Computed values

When NaBrF₂ [P6₃/mmc] is calculated with DFT (LDA) (remark: doubtful: the cell is unstable against strain in DFT), the elastic constant C11 is 52.06 GPa, the elastic constant C12 is 21.85 GPa, the elastic constant C13 is 30.52 GPa, the elastic constant C33 is 85.23 GPa and the elastic constant C44 is -12.15 GPa.

We ran DFT-HSE06 on Mo2RuCu [Fm-3m] (remark: doubtful: the cell is unstable against strain in DFT) and found that its elastic constant C11 is 207.5 GPa, its elastic constant C12 is 288.9 GPa and its elastic constant C44 is 84.33 GPa.

When Ba₂Rh [P3̄m1] is calculated with PET-OMAD-S (machine-learned potential), the elastic constant C11 is 26.96 GPa, the elastic constant C12 is 8.84 GPa, the elastic constant C13 is -9.69 GPa, the elastic constant C33 is -87.78 GPa and the elastic constant C44 is -74.56 GPa.

When Ca₄Nb₂S₉ [P6₃/m] is calculated with MACE-MPA-0 (machine-learned potential), the elastic constant C11 is 33.42 GPa, the elastic constant C12 is 96.82 GPa, the elastic constant C13 is 31.24 GPa, the elastic constant C33 is 56.67 GPa and the elastic constant C44 is -7.10 GPa.

When Ti2AlCu [P4/mmm] is calculated with HSE12 (remark: doubtful: the cell is unstable against strain in DFT), the elastic constant C11 is 136.6 GPa, the elastic constant C12 is 103.1 GPa, the elastic constant C13 is 120.2 GPa, the elastic constant C33 is 155.9 GPa and the elastic constant C44 is 78.61 GPa.

When Si₃H₁₂GaN [R3m] is calculated with PET-MAD-S 1.6+D3(BJ) (machine-learned potential), the elastic constant C11 is 10.70 GPa, the elastic constant C12 is 7.40 GPa, the elastic constant C13 is 2.74 GPa, the elastic constant C33 is 17.28 GPa and the elastic constant C44 is 2.28 GPa.

We ran DFT-PBEsol on indium monoselenide (InSe) [I4/mmm] (remark: doubtful: the cell is unstable against strain in DFT) and found that its elastic constant C11 is 43.67 GPa, its elastic constant C12 is 74.03 GPa, its elastic constant C13 is 27.46 GPa, its elastic constant C33 is 52.37 GPa and its elastic constant C44 is 10.74 GPa.

When ZrTa₂Nb₃ [P4/mmm] is calculated with SevenNet-0 (machine-learned potential), the elastic constant C11 is 175.3 GPa, the elastic constant C12 is 132.4 GPa, the elastic constant C13 is 133.2 GPa, the elastic constant C33 is 159.4 GPa and the elastic constant C44 is -4.25 GPa.

We ran DFT-PBEsol on TiNbIn [I4mm] (remark: doubtful: the cell is unstable against strain in DFT) and found that its elastic constant C11 is 139.4 GPa, its elastic constant C12 is 165.9 GPa, its elastic constant C13 is 101.7 GPa, its elastic constant C33 is 181.5 GPa and its elastic constant C44 is 95.22 GPa.

When BaMgO₂ [P4/nmm] is calculated with DFT-PBEsol (remark: doubtful: the cell is unstable against strain in DFT), the elastic constant C11 is 98.97 GPa, the elastic constant C12 is 178.4 GPa, the elastic constant C13 is 43.02 GPa, the elastic constant C33 is 175.2 GPa and the elastic constant C44 is 39.96 GPa.

When MgTlAs [P4/nmm] is calculated with DFT-PBEsol, the elastic constant C11 is 72.12 GPa, the elastic constant C12 is 30.54 GPa, the elastic constant C13 is 27.45 GPa, the elastic constant C33 is 55.97 GPa and the elastic constant C44 is -1.66 GPa.

When Ti4TaAg3 [P4/mmm] is calculated with EAM (force field), the elastic constant C11 is 180.8 GPa, the elastic constant C12 is 44.90 GPa, the elastic constant C13 is 90.58 GPa, the elastic constant C33 is 128.6 GPa and the elastic constant C44 is 45.89 GPa.

When RuCu2Ag [F-43m] is calculated with DFT-HSE06 (remark: doubtful: the cell is unstable against strain in DFT), the elastic constant C11 is 101.3 GPa, the elastic constant C12 is 130.1 GPa and the elastic constant C44 is 56.88 GPa.

When NbPd₂Sn [Fm3̄m] is calculated with MACE-MPA-0 (machine-learned potential) (remark: doubtful: the cell is unstable against strain in DFT), the elastic constant C11 is 133.6 GPa, the elastic constant C12 is 144.8 GPa and the elastic constant C44 is 51.06 GPa.

We ran PET-OMAD-S (machine-learned potential) on Ta₂RuRh [Fm3̄m] (remark: doubtful: the cell is unstable against strain in DFT) and found that its elastic constant C11 is 176.3 GPa, its elastic constant C12 is 289.7 GPa and its elastic constant C44 is 62.41 GPa.

When SrPdO₃ [P6₃mc] is calculated with SevenNet-0 (machine-learned potential), the elastic constant C11 is 86.80 GPa, the elastic constant C12 is 32.61 GPa, the elastic constant C13 is 17.18 GPa, the elastic constant C33 is 82.42 GPa and the elastic constant C44 is -3.37 GPa.

When Mg₂Pb₃ [R3̄m] is calculated with HISS, the elastic constant C11 is 57.92 GPa, the elastic constant C12 is 28.03 GPa, the elastic constant C13 is 32.95 GPa, the elastic constant C33 is 78.25 GPa and the elastic constant C44 is -1.46 GPa.

We ran MACE-MPA-0 (machine-learned potential) on Cu₂AlBiO₆ [R3] (remark: doubtful: the cell is unstable against strain in DFT) and found that its elastic constant C11 is 237.1 GPa, its elastic constant C12 is 149.3 GPa, its elastic constant C13 is 92.76 GPa, its elastic constant C33 is 184.8 GPa and its elastic constant C44 is 9.03 GPa.

When K₂CdSiSe₄ [I4̄2m] is calculated with DFT-PBEsol (remark: doubtful: the cell is unstable against strain in DFT), the elastic constant C11 is 32.30 GPa, the elastic constant C12 is 28.45 GPa, the elastic constant C13 is 20.62 GPa, the elastic constant C33 is 63.60 GPa and the elastic constant C44 is -17.94 GPa.

We ran vdW-DF3-opt2 on Na2HgSiS4 [I-42m] and found that its elastic constant C11 is 47.91 GPa, its elastic constant C12 is 39.01 GPa, its elastic constant C13 is 29.51 GPa, its elastic constant C33 is 62.58 GPa and its elastic constant C44 is -0.50 GPa.

We ran SevenNet-0 (machine-learned potential) on TaNiCuSi₂ [I4̄m2] and found that its elastic constant C11 is 87.33 GPa, its elastic constant C12 is 310.8 GPa, its elastic constant C13 is 165.1 GPa, its elastic constant C33 is 237.4 GPa and its elastic constant C44 is 34.12 GPa.

We ran SevenNet-0 (machine-learned potential) on BaIrH₆ [R3̄m] and found that its elastic constant C11 is 42.27 GPa, its elastic constant C12 is 26.68 GPa, its elastic constant C13 is 22.08 GPa, its elastic constant C33 is 66.98 GPa and its elastic constant C44 is -4.63 GPa.

When NaAlPo2 [I4/mcm] is calculated with DFT-PBEsol, the elastic constant C11 is 25.93 GPa, the elastic constant C12 is 26.46 GPa, the elastic constant C13 is 12.39 GPa, the elastic constant C33 is 69.23 GPa and the elastic constant C44 is 12.11 GPa.

When SrZnNBr [R-3m] is calculated with PET-MAD-S 1.6+D3(BJ) (machine-learned potential), the elastic constant C11 is 87.33 GPa, the elastic constant C12 is 81.35 GPa, the elastic constant C13 is 36.98 GPa, the elastic constant C33 is 136.2 GPa and the elastic constant C44 is 14.37 GPa.